{"formula": "3-hexyne adsorbed on bare TiN(100)", "case": "molecularly adsorbed at 0.86 per nm²", "xc": "rev-vdW-DF2", "remark": "the same calculation in r2SCAN+rVV10 missed its lab check; a bond of the surface opens", "adsorption energy, negative when adsorption is favourable [eV]": -0.72}